Calculated properties

Crystal & Space group & System & Functional & Remark & DOS near E$_{F}$ (about ±0.2 eV) [states/eV per atom] & Average v$_{F}$ [10⁵ m/s] & Degree of spin polarisation around E$_{F}$ [%] & Largest atomic spin magnetic moment [μB] & experimental value \\
\hline
L12 Ni3Fe & Pm-3m & +4.5% biaxial strain in the (111) plane & MS2 & doubtful: the run may have ended in a false, metastable or unconverged electronic or spin state & 0.527 & 4.288 & -44.68 & 3.096 & unstrained Ni3Fe (Cu3Au type (L1_2), Pm-3m): ordered moment 2.97 μB (for Fe, 298 K, neutron diffraction and magnetization) \\